Simulation summary

When Mg-site Al in MgVO3 (Cmcm) (substitution level 1/6) is calculated with r2SCAN, the substitutional energy is 0.65 eV. When a (110)-oriented NaO2Cl surface (C2/c) (12.9 Å slab) is calculated with HSE06, the average nearest-neighbor distance is 1.766 Å, the film thickness measured between the outermost atomic centers is 11.92 Å and the min. internuclear distance is 1.552 Å. We ran HSE06 on Zn substituting for Ge in alpha-quartz GeO2 (P3121) (1 in 9) and found that its substitutional energy is 6.11 eV. When a (010)-oriented AgCuNiSn surface (Ama2) (13.4 Å slab) is calculated with HSE06, the WF is 4.41 eV. When a (010)-oriented anticotunnite dicesium sulfide surface (13.2 Å slab) is calculated with PET-OMat-S (machine-learned potential), the specific surface energy is 0.16 J/m². We ran vdW-DF2 on a (100)-oriented ordered BeSn0.5Ge0.5P2 surface (I-4) (7.9 Å slab) and found that its WF is 5.32 eV. When a (100)-oriented La2PtPd2 surface (Immm) (12.4 Å slab) is calculated with HSEsol (remark: doubtful: it includes the strain energy of another functional's geometry), the specific surface energy is 1.28 J/m². When a (001)-oriented SrBiAs surface (Cmcm) (10.8 Å slab) is calculated with SG4 (remark: doubtful: it includes the strain energy of another functional's geometry), the specific surface energy is 0.54 J/m².